DFT results

We ran GGA-PBEsol on Zr2WTi2C5 (R3m) (R3m order with 25% unlike pairs) and found that its theoretical Eg is 0.00 eV.